formula	space group	system	functional	remark	result
non-crystalline Sb0.38S0.62	-	-	r2SCAN+rVV10	-	average S Born effective charge Z* -1.81 e; average Sb Born effective charge Z* 2.95 e
non-crystalline Al–N–O (42.9 at.% Al, 14.3 at.% N and 42.9 at.% O)	-	N_O, site-averaged, E_F at the VBM, chemical potentials referenced to molecular N2 and O2	HSE	this method failed its lab check in oxides; a learned potential made the glass	formation energy in charge state 0 5.24 eV; formation energy in charge state -1 6.80 eV
AlMnSc2	P4/mmm	-	r2SCAN + SOC	-	MCA constant -0.086 MJ/m³; magneto-crystalline anisotropy energy E_MCA -0.042 meV per magnetic atom
Ga2AlSb3	I-4m2	-	r2SCAN + SOC	The undoped crystal's own electrons and holes change the coefficient by 10 μV/K or more up to 10¹⁹ per cm³ at 900 K, and the second set's often at heavier doping and lower temperature too. Those values hang on the gap, and on giving electrons and holes the same relaxation time. r2SCAN usually makes a gap too narrow. HSE06 gives these bands a gap of 0.96 eV	thermoelectric power of the undoped crystal parallel to the a axis at room temperature -661 uV/K
cubic Laves phase Ir2Yb	-	-	r²SCAN	-	450 nm reflectance 71 %; 550 nm reflectance 70 %; 633 nm reflectance 71 %; 650 nm reflectance 70 %
AlCo2Y2	Immm	-	r²SCAN	-	spin-wave stiffness coefficient 965 meV Å²; A_ex 9.2 pJ/m
CCrY2Zn	P4/mmm	-	r2SCAN + SOC	-	chromium orbital moment m_orb for S ∥ c -0.015 Bohr magnetons
EuGeO8P2	C2/m	-	r2SCAN+U	-	Curie temperature 0.48 K; mean-field critical temperature 0.81 K; θ_CW 0.81 K; width of the magnon spectrum 0.096 meV; spin-wave stiffness coefficient 0.15 meV Å²; A_ex 0.00 pJ/m
CSiV3	Pnma	-	r²SCAN	-	lowest plasmon energy 21.44 eV; hyperbolic bandwidth 0.00 eV
Rb2LiHg3F12	R-3	-	r²SCAN	-	N_v at room temperature 7.8e+20 cm^-3; valence-band separation E_v1 − E_v2 within the VBM spin channel 0.00 eV; ΔE to VB top of opposite spin 0.94 eV
IrLa4Zn	F-43m	-	r²SCAN	-	zz component of the Ir electric-field-gradient tensor in its principal axis system 26.5 ×10²¹ V/m²; asymmetry parameter η of the Ir EFG tensor 0.00; Ir NQCC (absolute value) 523 MHz; maximum iridium nuclear quadrupole resonance (NQR) frequency 262 MHz
Fe4P12Th	Im-3	-	GW (G0W0 from r2SCAN)	-	QP weight at the VBM 0.78
CoCrSe4	P2/m	-	r2SCAN + SOC	-	Co orbital moment for magnetization along the b axis 0.027 Bohr magnetons; Cr orbital moment for magnetization along the b axis -0.011 Bohr magnetons; orbital magnetic moment of cobalt with spins along [1 0 0.21] 0.024 Bohr magnetons; orbital magnetic moment of chromium with spins along [1 0 0.21] -0.012 Bohr magnetons
pyrochlore lutetium stannate	-	free holes	HSE06 + SOC	-	maximum PF/τ at room temperature 20 ×10¹⁰ W/(m K² s); maximum PF/τ at 600 K 40 ×10¹⁰ W/(m K² s); maximum PF/τ at 900 K 50 ×10¹⁰ W/(m K² s)
NaVO2F2	P21	Si on V's site, in the growth that favours it most	r2SCAN with HSE06 band edges	-	energy of defect formation with the Fermi level at the gap centre 2.81 eV
CaO5Ti2	Pbam	Vac_Ca, growth conditions giving the lowest defect formation energy	r2SCAN with HSE06 band edges	further charges may be stable	E_f(q = +4, E_F = E_VBM) -0.59 eV; E_f(q = +2, E_F = E_VBM) 1.03 eV
AuPd14Y	P4/mmm	-	r²SCAN	-	zz component of the Au electric-field-gradient tensor in its principal axis system 1.51 ×10²¹ V/m²; asymmetry parameter η of the Au EFG tensor 0.00; Au NQCC (absolute value) 19.9 MHz; maximum gold nuclear quadrupole resonance (NQR) frequency 9.96 MHz
AgCuIn2Se4	I-4	free holes	HSE06 + SOC	-	maximum PF/τ at room temperature 9.5 ×10¹⁰ W/(m K² s); maximum PF/τ at 600 K 32 ×10¹⁰ W/(m K² s); maximum PF/τ at 900 K 56 ×10¹⁰ W/(m K² s)
ZnGeAs2(101) (I-42d) deposited on AgInS2(101) (I-42d), coincidence cell 2	-	-	r2SCAN+rVV10	-	interfacial dipole -0.73 eV
Au2LaSr	P4/mmm	-	r²SCAN	-	La NQCC (absolute value) 2.31 MHz; maximum lanthanum nuclear quadrupole resonance (NQR) frequency 0.494 MHz; zz component of the Au electric-field-gradient tensor in its principal axis system -4.88 ×10²¹ V/m²; asymmetry parameter η of the Au EFG tensor 0.00; Au NQCC (absolute value) 64.5 MHz; maximum gold nuclear quadrupole resonance (NQR) frequency 32.3 MHz
AlAu2Sr2	Fdd2	-	r²SCAN	-	Au NQCC (absolute value) 340 MHz; maximum gold nuclear quadrupole resonance (NQR) frequency 174 MHz
non-crystalline Al–N (50 at.% Al and 50 at.% N)	-	Co_Al, average over sites	HSE	this method failed its lab check in oxides; a learned potential made the glass; often metastable	transition level ε(−/2−) measured from the VBM 3.59 eV; transition level ε(−/2−) measured down from the CBM -0.07 eV
Co2Y3Zn4	C2/m	-	r2SCAN + SOC	-	MCA constant 0.025 MJ/m³; magneto-crystalline anisotropy energy E_MCA 0.014 meV per magnetic atom
film of LaRhO3(001) (Pnma) on PbTe(110) (Fm-3m)	-	-	r2SCAN+rVV10 with HSE06 band edges	this method missed its lab check	conduction band offset (LaRhO3 relative to PbTe) 0.75 eV